Within r2SCAN meta-GGA, neutral Vac_Mo (next to 1 Co, 10 Mo and 3 Ti) in TiMo6Co (C2/m, No. 12) (relative to the pure elements, supercell of 24 atoms) is found to have a formation energy of 3.38 eV.
Neutral N_i in BaCeN2 (P63/mmc, No. 194) (relative to the pure elements, supercell of 32 atoms) was studied in MS1 (remark: doubtful: it includes the strain energy of another functional's geometry), where its formation energy equals 1.02 eV.
Neutral Vac_Cd (site 5 of 7) in Cd7SnS2Se6 (P1, No. 1) (relative to the pure elements, supercell of 32 atoms) was studied in PET-OMAD-S (machine-learned potential), where its formation energy equals 1.34 eV.
Neutral S_i in MgZn2S3 (I-4m2, No. 119) (relative to the pure elements, supercell of 30 atoms) was studied in DFT-LDA (remark: doubtful: it includes the strain energy of another functional's geometry), where its formation energy equals 0.81 eV.
Within DFT-LDA, neutral Li_i in PtPbAsO6 (P312, No. 149) (relative to the pure elements, supercell of 27 atoms) (remark: doubtful: it includes the strain energy of another functional's geometry) is found to have a formation energy of -3.33 eV.
A neutral Te vacancy (site 4 of 7) in Cd2Zn5Te7 (R3m) (42-atom cell, from the pure elements) was studied in r²SCAN+SOC (remark: doubtful: it includes the strain energy of another functional's geometry), where its formation energy equals 2.42 eV.
Neutral S_Se (site 1 of 2) in Cd6SSe5 (P31m, No. 157) (relative to the pure elements, supercell of 36 atoms) was studied in r²SCAN+D4 (remark: doubtful: it includes the strain energy of another functional's geometry), where its formation energy equals -0.17 eV.
Within r2SCAN meta-GGA, a neutral Bi-on-Pd antisite (site 1 of 4) in HfPd9Bi2 (P4/mmm) (24-atom cell, from the pure elements) is found to have a formation energy of 3.20 eV.
Within OFR2, neutral Vac_Zr (site 3 of 3) in Hf2Zr5C7 (R-3m, No. 166) (relative to the pure elements, supercell of 42 atoms) (remark: doubtful: it includes the strain energy of another functional's geometry) is found to have a formation energy of 9.40 eV.
Neutral Vac_Mg (11-fold site) in CaMg6In4 (P-6m2, No. 187) (relative to the pure elements, supercell of 33 atoms) was studied in r²SCAN+SOC (remark: doubtful: it includes the strain energy of another functional's geometry), where its formation energy equals 0.85 eV.
Within r²SCAN+SOC, neutral Vac_Sb (site 1 of 4) in In5Al2Sb7 (Imm2, No. 44) (relative to the pure elements, supercell of 28 atoms) (remark: doubtful: it includes the strain energy of another functional's geometry) is found to have a formation energy of 2.87 eV.
Within optB88-vdW, neutral Vac_Hf in HfZrTiTe6 (P3m1, No. 156) (relative to the pure elements, supercell of 36 atoms) (remark: doubtful: it includes the strain energy of another functional's geometry) is found to have a formation energy of 4.08 eV.
Within r²SCAN+rVV10, a neutral As vacancy (site 2 of 2) in Ca8As5S (I-4) (28-atom cell, from the pure elements) (remark: doubtful: it includes the strain energy of another functional's geometry) is found to have a formation energy of 1.87 eV.
Within PET-OMat-S (machine-learned potential), neutral Vac_Ti (site 1 of 2) in ordered Hf0.2Ti0.8C (C2/m, No. 12) (relative to the pure elements, supercell of 30 atoms) is found to have a formation energy of 8.50 eV.
Within MS1, neutral Vac_Hf (site 1 of 2) in ordered Hf1.5Ti0.5N (Amm2, No. 38) (relative to the pure elements, supercell of 24 atoms) (remark: doubtful: it includes the strain energy of another functional's geometry) is found to have a formation energy of 3.46 eV.
A neutral vanadium-on-Ir antisite in V7Ir (I4/mmm, No. 139) (32-atom cell, V-rich growth conditions) was studied in r²SCAN+rVV10+SOC (remark: doubtful: it includes the strain energy of another functional's geometry), where its formation energy equals -0.07 eV.
Neutral Vac_Ga (next to 3 As and 1 Sb) in Ga2B4As3Sb3 (P3m1, No. 156) (relative to the pure elements, supercell of 36 atoms) was studied in r2SCAN meta-GGA (remark: doubtful), where its formation energy equals 2.01 eV.
A neutral Ba vacancy in Ba2GeTe5 (Cm) (32-atom cell, from the pure elements) was studied in GGA-PBEsol, where its formation energy equals 4.64 eV.
Neutral W_Nb in Nb3W5 (Im-3m, No. 229) (32-atom cell, W-rich growth conditions) was studied in PET-MAD-S 1.6 (machine-learned potential), where its formation energy equals -0.11 eV.
Within TM, neutral Vac_Au in Ti4AuAg (P4/mmm, No. 123) (relative to the pure elements, supercell of 24 atoms) (remark: doubtful: it includes the strain energy of another functional's geometry) is found to have a formation energy of 2.42 eV.
Within PET-MAD-S 1.6 (machine-learned potential), a neutral B interstitial in Pt6AuSn (P4/mmm) (32-atom cell, from the pure elements) is found to have a formation energy of -0.84 eV.
Neutral Vac_Sn in Ba3AlSn2O9 (P-3m1, No. 164) (relative to the pure elements, supercell of 30 atoms) was studied in r²SCAN+SOC (remark: doubtful: it includes the strain energy of another functional's geometry), where its formation energy equals 11.48 eV.
Within DFT-LDA, neutral O_i in SrPd2ZnGa (I-4m2, No. 119) (relative to the pure elements, supercell of 25 atoms) (remark: doubtful: it includes the strain energy of another functional's geometry) is found to have a formation energy of -3.21 eV.
Within r2SCAN meta-GGA, a neutral Cu interstitial in Cd5STe4 (Cm) (30-atom cell, from the pure elements) is found to have a formation energy of 1.72 eV.